DFT results

| Formula | Space group | Case | Functional | Tensile surface stress averaged over directions [N/m] |
|---|---|---|---|---|
| orthorhombic ordered AgSn$_{0.5}$Ge$_{0.5}$S$_{2}$ | Pmn2$_{1}$, No. 31 | (120)-oriented surface, terminated by Sn over AgS$_{2}$ and S | r2SCAN | 0.4 |
| In2CrTiF8 | P-1 | (010) surface, ending in half a plane of In over 2 F | r2SCAN+U+rVV10 | 0.3 |
| orthorhombic TmCd$_{3}$ | Cmcm, No. 63 | (010)-oriented surface, terminated by 2 Cd over Tm | r2SCAN | 0.7 |
| orthorhombic MgNb$_{2}$S$_{4}$ | Pnnm, No. 58 | (010)-oriented surface, terminated by a half-occupied layer of Mg over 2 S | r2SCAN | 0.0 |
| Rh6Sn4B | P63/mmc | (0001) surface, ending in half a plane of Sn over 3 Rh | r2SCAN | 1.1 |
| PtSbS | P213 | (110) surface, ending in S over Pt2SbS | r2SCAN | 1.0 |
| AgSnO(AsO4) | C2/c | (1 1 0) slab, O termination above AgOAs | r2SCAN | 1.5 |
| orthorhombic scandium monosilicide (ScSi) | Pnma, No. 62 | (210)-oriented surface, terminated by Si over Sc | r2SCAN | 1.5 |
| monoclinic Hf$_{4}$AlSi$_{4}$ | C2/m, No. 12 | (010)-oriented surface, terminated by Hf$_{4}$AlSi$_{4}$ over Hf$_{4}$AlSi$_{4}$ | r2SCAN | 2.5 |
| Bi2(SeO3)2(SeO4) | C2/c | (110) surface, ending in half a plane of O over O and Se | r2SCAN | -0.8 |
| BaGdCo2O5 | P4/mmm | (101) surface, ending in half a plane of Ba over O | r2SCAN | 2.2 |
| MgTa2O6 | P42/mnm | (100) surface, ending in 3 O over MgTa2 | r2SCAN | -0.1 |